Relaxed structures from a DFT study of one Ar atom on free-standing graphene with a Stone-Wales defect

They can include metastable forms, forms that only their symmetry keeps from distorting, and reference structures, such as a clean host or a free molecule. Many lattices were held, and may come from another functional. Learned potentials proposed many of the starting structures, and made any amorphous part.

A sheet (1 Ar and 72 C atoms), relaxed in r2SCAN+rVV10:
73
Lattice="14.7365 0 0 -7.3683 12.7622 0 0 0 14" pbc="T T F"
C 6.649 10.09 4.411
C 5.414 10.803 4.409
C 5.475 8.047 4.544
C 6.706 8.716 4.467
C 4.232 8.765 4.543
C 4.195 10.166 4.467
C 7.731 10.925 4.646
C 5.596 12.157 4.645
C 7.963 8.095 4.654
C 3.029 10.944 4.653
C 11.804 0.253 4.824
C 5.52 6.674 4.792
C 8 6.683 4.789
C 3.02 8.118 4.792
C 9.138 8.89 4.778
C -5.683 10.349 4.824
C 1.787 10.269 4.788
C 7.057 12.222 4.813
C 3.13 12.359 4.778
C 9.261 0.32 4.926
C 6.773 5.983 4.858
C 9.237 5.989 4.921
C -4.353 8.18 4.926
C 1.795 8.857 4.858
C 0.568 10.993 4.921
C 9.293 1.732 5.01
C 11.816 1.686 5.04
C 10.557 2.413 5.04
C 8.039 3.867 5.041
C 6.801 4.582 5.042
C 9.272 4.565 5.003
C 4.304 6.023 5.042
C 3.065 6.739 5.042
C 10.435 6.738 4.972
C 0.567 8.181 5.041
C -3.146 8.914 5.01
C -0.67 8.895 5.041
C -3.188 10.349 5.04
C -0.682 10.312 5.003
C -4.447 11.076 5.04
C 0.618 12.406 4.972
C 6.751 0.357 5.109
C 8.051 2.45 5.079
C 10.514 3.849 5.07
C -3.067 6.025 5.109
C -1.903 8.197 5.079
C -1.924 11.03 5.07
C 6.8 1.769 5.161
C 5.574 3.905 5.225
C 11.721 4.582 5.155
C -1.868 6.774 5.161
C 0.595 6.779 5.225
C -1.892 12.442 5.155
C 4.239 0.403 5.303
C 0.312 0.54 5.266
C 13.051 2.414 5.256
C 5.581 2.493 5.294
C -1.77 3.872 5.302
C 4.348 4.644 5.292
C -0.632 6.08 5.293
C 1.848 6.088 5.292
C -4.435 12.51 5.256
C 1.773 0.605 5.434
C -0.362 1.838 5.433
C 4.34 1.818 5.429
C -0.595 4.667 5.428
C 3.136 3.997 5.539
C 1.894 4.715 5.539
C 3.173 2.596 5.615
C 0.662 4.046 5.614
C 1.954 1.959 5.67
C 0.719 2.672 5.67
Ar 6.631 10.285 9.591

A sheet (1 Ar and 72 C atoms), relaxed in r2SCAN+rVV10:
73
Lattice="14.7365 0 0 -7.3683 12.7622 0 0 0 14" pbc="T T F"
C 6.651 10.09 5.142
C 5.416 10.803 5.141
C 6.708 8.716 5.207
C 4.198 10.166 5.207
C 5.477 8.048 5.29
C 4.235 8.765 5.29
C 7.966 8.096 5.391
C 3.032 10.945 5.391
C 7.734 10.926 5.367
C 5.599 12.159 5.363
C 11.807 0.255 5.544
C 5.523 6.676 5.54
C 8.003 6.683 5.529
C 3.024 8.119 5.54
C 9.141 8.891 5.509
C -5.679 10.35 5.548
C 1.791 10.27 5.529
C 7.06 12.225 5.522
C 3.133 12.36 5.509
C 6.776 5.984 5.602
C 1.798 8.858 5.603
C 9.264 0.321 5.658
C 9.296 1.733 5.742
C 9.274 4.566 5.738
C 9.239 5.989 5.657
C 10.438 6.739 5.706
C -4.35 8.181 5.658
C -3.143 8.915 5.741
C -0.679 10.313 5.738
C 0.571 10.994 5.658
C 0.621 12.406 5.706
C 6.754 0.358 5.842
C 11.819 1.688 5.761
C 10.56 2.414 5.768
C 8.054 2.451 5.814
C 10.517 3.849 5.801
C 8.042 3.868 5.778
C 6.804 4.583 5.784
C -3.063 6.026 5.842
C 4.307 6.025 5.79
C 3.068 6.74 5.79
C -1.9 8.198 5.813
C 0.57 8.182 5.783
C -0.667 8.896 5.778
C -3.185 10.35 5.768
C -1.921 11.031 5.801
C -4.444 11.077 5.762
C 6.804 1.77 5.896
C 11.724 4.583 5.885
C -1.865 6.775 5.895
C -1.889 12.443 5.885
C 4.242 0.404 6.03
C 0.316 0.543 5.973
C 13.055 2.415 5.975
C 5.584 2.494 6.03
C -1.767 3.873 6.03
C 5.577 3.906 5.967
C 4.351 4.645 6.037
C -0.629 6.081 6.03
C 1.851 6.089 6.037
C 0.598 6.78 5.967
C -4.432 12.511 5.977
C 1.775 0.607 6.15
C -0.358 1.839 6.147
C 4.343 1.819 6.161
C -0.593 4.668 6.16
C 3.175 2.596 6.348
C 0.664 4.046 6.348
C 3.139 3.998 6.28
C 1.896 4.715 6.28
C 1.956 1.959 6.396
C 0.722 2.671 6.395
Ar 5.559 12.561 8.859

A sheet (1 Ar and 72 C atoms), relaxed in r2SCAN+rVV10:
73
Lattice="14.7365 0 0 -7.3683 12.7622 0 0 0 14" pbc="T T F"
Ar 10.513 1.411 4.978
C 6.717 8.713 7.814
C 6.659 10.087 7.762
C 4.205 10.163 7.816
C 5.424 10.8 7.763
C 5.485 8.043 7.886
C 4.242 8.761 7.887
C 7.974 8.091 8.002
C 3.039 10.941 8.004
C 7.74 10.921 8.002
C 5.606 12.153 8.004
C 5.53 6.67 8.132
C 8.01 6.678 8.135
C 3.03 8.114 8.133
C 9.148 8.886 8.13
C 1.797 10.266 8.137
C 3.14 12.355 8.136
C 11.813 0.248 8.184
C 6.783 5.979 8.201
C 1.805 8.853 8.202
C -5.673 10.344 8.178
C 7.066 12.218 8.172
C 9.271 0.316 8.285
C 9.247 5.984 8.27
C 10.445 6.733 8.323
C -4.343 8.176 8.277
C 0.578 10.989 8.271
C 0.628 12.401 8.326
C 9.303 1.728 8.37
C 11.826 1.682 8.401
C 8.061 2.446 8.432
C 10.567 2.409 8.401
C 10.524 3.844 8.426
C 8.049 3.863 8.39
C 6.811 4.577 8.386
C 9.282 4.561 8.354
C 4.314 6.019 8.381
C 3.075 6.734 8.381
C -1.893 8.193 8.427
C 0.577 8.177 8.385
C -3.136 8.91 8.361
C -0.66 8.891 8.388
C -3.178 10.345 8.392
C -0.672 10.308 8.352
C -1.914 11.026 8.422
C -4.437 11.072 8.394
C 6.761 0.353 8.462
C 6.811 1.765 8.512
C 11.731 4.578 8.508
C -3.057 6.02 8.459
C -1.858 6.77 8.509
C -1.882 12.438 8.507
C 0.322 0.536 8.625
C 13.061 2.41 8.613
C 5.591 2.489 8.64
C 5.584 3.901 8.568
C 4.358 4.64 8.632
C -0.621 6.076 8.639
C 1.858 6.083 8.632
C 0.605 6.775 8.567
C -4.425 12.505 8.61
C 4.249 0.399 8.654
C -1.76 3.869 8.656
C 1.783 0.601 8.789
C -0.352 1.834 8.79
C 4.35 1.814 8.777
C -0.585 4.663 8.777
C 3.147 3.994 8.882
C 1.904 4.711 8.882
C 1.965 1.956 9.021
C 3.183 2.593 8.961
C 0.73 2.668 9.022
C 0.673 4.042 8.962
